RuAl in Pm-3m, free-standing 1.05 nm thick (110) film, 5 atomic layers, with 7.9 N atoms/nm² adsorbed in an ordered layer on the top face, 300 K, current along [1-10] by RPBE on rescaled r²SCAN geometries (remark: not checked against measurements; functionals differ widely on its moments) => ballistic conductance per unit width 7.39 G₀/nm, ballistic conductance normalised to cross-sectional area 0.536 ×10¹⁵ S/m², ballistic G/A as a fraction of the bulk value 0.404, σ/σ$_{bulk}$ (same constant τ) 0.196, fraction of the adsorbate-free film's ballistic conductance along the same lattice direction 0.591
the gas-phase dissociative ionization e⁻ + InH(OMe) → In(OMe)⁺ + H + 2 e⁻ by PBE0-D3(BJ)//ωB97X-D3(BJ) (remark: not checked against measurements) => thermodynamic threshold energy at 0 K 9.02 eV
gaseous tetraethoxygermane (Ge(OEt)4), C atom (bonded to 2 H, O and C; one of 4 alike), free molecule by r²SCAN on r²SCAN+rVV10 geometries => initial-state Bader charge of C (no core hole) 0.56 e, Bader charge of C with the core hole (hole charge included) -0.56 e
gaseous InMe(O2CH), name: (formato)(methyl)indium by binary-encounter-Bethe (BEB) theory on Hartree-Fock orbitals with an ωB97M-V threshold (remark: not checked against measurements) => ionization rate constant K$_{iz}$ for Maxwellian electrons at T$_e$ = 2 eV 4e-16 m³/s, ionization rate constant K$_{iz}$ for Maxwellian electrons at T$_e$ = 3 eV 2.5e-15 m³/s, ionization rate constant K$_{iz}$ for Maxwellian electrons at T$_e$ = 5 eV 1.4e-14 m³/s, ionization rate constant K$_{iz}$ for Maxwellian electrons at T$_e$ = 10 eV 7.1e-14 m³/s